First-principles data

At the r²SCAN+rVV10 level, an isolated sheet of Al2S3 shows an electron affinity of 3.60 eV.

At the r2SCAN level, silver substituting for magnesium in Ba2MgAl7 (P-4m2, No. 115) (site fraction 1/4) shows a lattice constant a of 4.578 Å, a lattice constant c of 11.53 Å, a mean distance from the doped site to its 4 nearest neighbours of 2.663 Å and a change in volume per atom of -0.814 %.

According to PBEsol, SrMnF6 (R-3m, No. 166) has a magnetic moment of 0.38 μB per atom.

At the LDA level, bromine substituting for selenium (4-fold site) in Chevrel-phase LaMo6Se8 (site fraction 1/16) shows a density of states within about 0.4 eV of the Fermi level of 0.312 states/eV per atom.

At the MACE-MPA-0 (machine-learned potential) level, a neutral vacancy on the zinc sublattice (site 2 of 3) in PbCdZn6Se8 (P-42m, No. 111) (supercell size: 32 atoms, reference: pure elements) shows a formation energy of 1.45 eV.

At the r2SCAN level, Be substituting for Mg (site 1 of 2) in Mg3Cd3Zn2S8 (P-4) (1 in 6) shows a substitution energy of 1.17 eV.

According to PBEsol, TbSeO3Cl (Pnma, No. 62) has a formation energy of -2.04 eV per atom.

At the r2SCAN level, an isolated sheet of TiTe2 (R-3m, No. 166) (4-layer slab) shows a density of states within about 0.2 eV of the Fermi level of 0.406 states/eV per atom.

At the HSE06 level, RbKAuP (Amm2, No. 38) shows a theoretical widest gap near the Fermi level of 1.441 eV and a theoretical gap between filled and empty levels of 1.441 eV.

At the r2SCAN level, the (100) facet of GdCr2Si2 (I4/mmm, No. 139) (5.7 Å thick) shows a density of states within about 0.2 eV of the Fermi level of 0.733 states/eV per atom, a spin polarisation near the Fermi level of 28.68 % and a largest spin moment on one atom of 7.014 μB.

According to PBEsol, MnCo2Ga3 (P4/mmm, No. 123) has a bulk modulus of 176 GPa.

At the MACE-MPA-0 (machine-learned potential) level, Zr2ZnAl (Amm2, No. 38) shows a bulk modulus of 98 GPa.

According to PET-OMAD-S+D3(BJ) (machine-learned potential), an isolated sheet of ordered In0.5Ga0.5Se (P3m1, No. 156) (1L) has a cleavage energy of 0.49 J/m².

According to PBEsol, CoNi2Al4 (C2/m) has a volume of 12.8 Å³ per atom.

According to r2SCAN, Ag2AlTe3 (Cc, No. 9) has a density of states within about 0.4 eV of the Fermi level of 0.489 states/eV per atom.

According to HSE12, CoNi2Zn (I4/mmm, No. 139) has a magnetic moment of 0.77 μB per atom.

According to PBEsol, ZrNbAlC (P-3m1) has an elastic constant C33 of 263.0 GPa, an elastic constant C44 of 118.4 GPa, a Poisson's ratio (Hill average) of 0.213, a longitudinal speed of sound in a polycrystal of 7.119 km/s, a transverse speed of sound in a polycrystal of 4.297 km/s and an elastic Debye temperature of 565.9 K.

At the vdW-DF3-opt1 level, PdZn5 (Amm2, No. 38) shows a theoretical band gap of 0.00 eV.

According to SevenNet-l3i5 (machine-learned potential), a neutral vacancy on the zinc sublattice in Pd3CuZn (Cmcm, No. 63) (supercell size: 30 atoms, reference: pure elements) has a formation energy of 2.30 eV.

At the r2SCAN level, strontium substituting for rubidium (5-fold site) in Rb2SiS3 (C2/m, No. 12) (site fraction 1/12) shows a lattice constant a of 13.12 Å, a lattice constant b of 6.825 Å, a lattice constant c of 9.475 Å, a mean distance from the doped site to its 5 nearest neighbours of 3.168 Å and a change in volume per atom of -2.486 %.

According to PBEsol+DMFT, iron substituting for iridium in IrGaAl4 (Fddd, No. 70) (site fraction 1/4) has a largest lasting moment of a d shell in the paramagnet of 0.521 μB and a largest instantaneous moment of a d shell of 1.678 μB.

At the optB88-vdW level, a neutral vacancy on the hafnium sublattice (next to 3 C and 1 N) in Hf8C3N2 (C2/m, No. 12) (supercell size: 26 atoms, reference: pure elements) (remark: doubtful: it includes the strain energy of another functional's geometry) shows a formation energy of 4.95 eV.

According to r2SCAN, ordered Sn0.125Si0.375Ge0.5 (Pm, No. 6) has a lattice constant a of 6.973 Å, a lattice constant b of 4.022 Å and a lattice constant c of 13.34 Å.

At the HISS level, HfNiGe2 (P4/nmm) shows a density of states within about 0.4 eV of the Fermi level of 0.395 states/eV per atom.